First-principles data

Ca2PbZrO6 in R3 was studied in DFT (r2SCAN), where its number of electrons in occupied 2p states per O atom equals 5.1 and its VBM-referenced center of mass of the occupied O 2p partial DOS equals -1.35 eV.

CoCuP in P4/nmm was studied in DFT (r2SCAN), where its number of electrons in occupied 3d states per Co atom equals 8.0, its occupied Co 3d band centre relative to E$_F$ equals -2.55 eV, its number of electrons in occupied 3d states per Cu atom equals 9.7, its occupied Cu 3d band centre relative to E$_F$ equals -3.46 eV, its number of electrons in occupied 3p states per P atom equals 3.9 and its occupied P 3p band centre relative to E$_F$ equals -5.46 eV.

Within DFT (r2SCAN), LaYPd$_4$In$_2$ in #187 is found to have a number of electrons in occupied 5d states per La atom of 2.0, an occupied La 5d band centre relative to E$_F$ of -2.39 eV, a number of electrons in occupied 4f states per La atom of 0.2, an occupied La 4f band centre relative to E$_F$ of -2.31 eV, a number of electrons in occupied 4d states per Y atom of 1.9 and an occupied Y 4d band centre relative to E$_F$ of -2.52 eV.

C$_{20}$H$_{34}$N$_2$NiO$_4$P$_2$S$_4$ in #2 was studied in r2SCAN+rVV10, where its number of electrons in occupied 2p states per C atom equals 2.9, its VBM-referenced center of mass of the occupied C 2p partial DOS equals -5.84 eV, its number of electrons in occupied 3p states per P atom equals 1.3, its VBM-referenced center of mass of the occupied P 3p partial DOS equals -5.94 eV, its number of electrons in occupied 2p states per O atom equals 4.4 and its VBM-referenced center of mass of the occupied O 2p partial DOS equals -5.34 eV.